VIrCoGe (P4mm) was studied in HSE06, where its computed bandgap equals 0.00 eV.
Ni₂CoCuSn₄ (P-3m1) was studied in PBEsol, where its electronic density of states near the Fermi level (within about 0.2 eV) equals 0.602 states/eV per atom, its Hill-averaged shear modulus GH equals 53.54 GPa, its Hill Young's modulus EH equals 140.1 GPa, its elastic stiffness constant C11 equals 172.7 GPa, its elastic stiffness constant C12 equals 102.0 GPa and its elastic stiffness constant C13 equals 85.35 GPa.
Ni5Mn2Sb (I4/mmm) was studied in LAK, where its total magnetic moment per atom equals 0.00 μB/atom.
Nb₂AlSn₃ (Fdd2) was studied in PET-MAD-S 1.6 (machine-learned potential), where its volume per atom equals 21.8 A^3/atom.
Within PBEsol, GaAl3As4 (R3m) is found to have a unit-cell edge length a of 4.015 Å, a lattice parameter c of 39.32 Å, a D_calc of 4.088 g/cm³, a ⟨dNN⟩ of 2.457 Å, a shortest Ga nearest-neighbour distance of 2.454 Å and a maximum first-shell bond length around gallium of 2.458 Å.
Within PBEsol, CoReSe4 (Cmmm) is found to have a volume per atom of 19.1 A^3/atom.
Cd₆TiO₈ (Fm-3m) (at 4 GPa) was studied in HSE06, where its computed bandgap equals 1.73 eV.
RbRhS2 (R-3m) was studied in PET-OMat-S (machine-learned potential), where its volume per atom equals 21.4 A^3/atom.